With r2SCAN+rVV10, we obtain for polar orthorhombic (Pca21) HfO2 with Sc on 12.5% of the cation sites and compensating vacancies on 3.12% of the O sites (clamped to the polar phase's (001) plane at -2% biaxial strain, in its own lowest orientation, one quasi-random Hf28Sc4O62 cell) a mean Bader charge of Sc of 2.12 e, a mean Bader charge of Hf of 2.72 e and a mean Bader charge of O of -1.36 e.
With DD-r2SCAN, we obtain for a Cr substitutional on B (Cr_{B}) in cubic AsB (global-minimum configuration found for each charge state) (remark: not checked against measurements) a relaxation volume (charge 0) of 16.0 Å³, a slope of the formation energy with tensile biaxial strain in the (001) plane (charge 0, minimum over orientations) of -278 meV/%, a slope of the formation energy with tensile biaxial strain in the (001) plane (charge 0, maximum over orientations) of -196 meV/%, a slope of the formation energy with tensile strain under uniaxial stress along [110] (charge 0, minimum over orientations) of -205 meV/% and a slope of the formation energy with tensile strain under uniaxial stress along [110] (charge 0, maximum over orientations) of -69 meV/%.
Calculations on interstitial Al in galena (PbS) (Fm-3m) with HSE06 + a hydrogenic model with r2SCAN's band mass (remark: a lower state may be missing; spin-orbit coupling matters here, and is left out; this method missed its lab check) yield a transition level above valence band (+3/+2) of 0.80 eV, a transition level below conduction band (+3/+2) of 0.00 eV, a transition level above valence band (+2/+1) of 0.80 eV, a transition level below conduction band (+2/+1) of 0.00 eV, a transition level above valence band (+1/0) of 0.80 eV and a transition level below conduction band (+1/0) of 0.00 eV.
With rev-vdW-DF2 with HSE06 band edges, we obtain for vanadium (V, which isn't a vacancy) on Al's site in Ga7AlAs8 (F-43m) (an ordered alloy, with the pure elements as reservoirs) (remark: not checked against measurements) a formation energy with Fermi level in mid gap of 1.61 eV and a most stable charge with Fermi level in mid gap of 0.00 e.
Calculations on the etch step *Al + *NH + HCl(g) + H2O(g) → *Al-Cl + *NH-H + H2O(g) (HCl splitting its H-Cl bond over Al and NH, with H2O as the proton's relay) on (10-10)-oriented AlN with one Al–OH bond per surface Al and one N–H bond per surface N (simulation cell of 0.93 nm²) with HSE06-D3(BJ)//r2SCAN+rVV10 (remark: not checked against measurements; the surface is metastable, as it has a lower form) yield a co-adsorption energy of both molecules before reaction (negative if bound) of -1.00 eV, a reaction energy (from the separated reactants to the separated products) of 1.55 eV and a reaction energy (from the separated reactants to the adsorbed products, before desorption) of 1.08 eV.
Calculations on Hf on a lattice site (Hf_{C}) in C (Fd-3m) (charge -1, spin 1/2, about D2d symmetry, nucleus: C with 4 C at 1.53 to 1.55 Å, 4.38 Å from the atom with the most spin, mean of 8 alike) with PBEsol on HSE06 geometries yield an isotropic ¹³C hyperfine coupling a of 9.56 MHz, an axial ¹³C hyperfine coupling b (A∥ = a + 2b) of 0.30 MHz and a net spin on the atom (in its Voronoi cell) of 0.003 electrons.
Calculations on interstitial nitrogen in the subsurface region of stepped Ru(10-15) (10 N adatoms per cell (9.9 nm⁻²), the most weakly bound one moved to its preferred subsurface site no deeper than 2.15 Å while the rest remain adsorbed) with BEEF-vdW on rescaled rev-vdW-DF2 geometries (remark: the same calculation in rev-vdW-DF2 missed its lab check on pure metals; reference state: metastable, as a structure with two adatoms bonded lies lower) yield an energy relative to N on the surface of 0.10 eV.
With r2SCAN meta-GGA, we obtain for α-Ga2O3 (R-3c) with H/(H+O) = 2.08% (1.3×10²¹ cm⁻³) (periodic array of neutral dopants, at the undoped r2SCAN lattice, site symmetry 2) (remark: not checked against measurements) a mean nearest-neighbor distance of H of 2.127 Å, a shortest nearest-neighbor distance of H of 1.830 Å, a longest nearest-neighbor distance of H of 2.425 Å, a displacement of H from the lattice site of 0.29 Å and a mean nearest-neighbor distance of the replaced atom in the undoped host of 1.999 Å.
With rev-vdW-DF2//r2SCAN+rVV10, we obtain for the ligand transfer F* + HBr → Br* + HF, which hands Br to a top Si atom (originally bonded to 3 O and 1 F) on amorphous SiO2 with 4.1 F per nm² (1.45 nm² cell) (remark: not checked against measurements; one patch of a glass that a learned potential made; the surface is metastable, as it has a lower form) an adsorption energy before reaction (negative if bound) of -0.27 eV, a reaction energy (from the separated reactants to the separated products) of 0.60 eV, a reaction energy (from the separated reactants to the adsorbed products, before desorption) of 0.46 eV and a desorption energy of the gaseous product of 0.14 eV.
Calculations on Ru(dmbd)(CO)3 adsorbed on Al-terminated RuAl(100) precovered with 1.9 CH3CH(CH2)CH3 per nm² (1.61 nm² cell, dmbd: 2,3-dimethylbutadiene) with RPBE//rev-vdW-DF2 (remark: the same calculation in rev-vdW-DF2 missed its lab check on clean surfaces) yield an adsorption energy (negative if bound) of 0.42 eV and a change in adsorption energy from the clean surface (positive if weaker) of 0.17 eV.
With HSE06 ΔSCF on r2SCAN+rVV10 geometries, we obtain for a C atom (bonded to 3 H and Si; one of 3 alike) of intact adsorbed SiMe3(OH) on hydroxyl-covered monoclinic HfO2(-111) with OH densities of 2.3 nm⁻² (terminal) and 2.3 nm⁻² (bridging) (coverage = 0.76/nm2) (remark: not checked against measurements) a core-level C 1s binding-energy shift (relative to C bonded to 3 H and Si in gaseous SiMe3(OH)) of -0.45 eV.
With transition-state theory with Eckart tunneling on ωB97M-V//ωB97X-D3(BJ), we obtain for the gas-phase protolysis Ti(N(CH3)2)2Cl2 + HI → Ti(N(CH3)2)Cl2I + HN(CH3)2 (remark: this method missed its lab check on rates; overstated, as the saddle lies below the reactants) a log10 of the reaction probability per collision (100 °C, high-pressure limit) of -3.0, a log10 of the reaction probability per collision (200 °C, high-pressure limit) of -3.3, a log10 of the reaction probability per collision (300 °C, high-pressure limit) of -3.4 and a log10 of the reaction probability per collision (400 °C, high-pressure limit) of -3.5.